formula; system; theory; DOS within ~0.4 eV of EF [states/eV per atom]; DOS spin polarization near EF [%]; total spin moment per cell [Bohr magnetons]; largest on-site spin moment [Bohr magnetons]
hexagonal FeBaO₃; Ta_Fe center (site 2 of 2), site fraction 1/6; GGA-PBEsol; 0.231; -70.01; 17; 3.552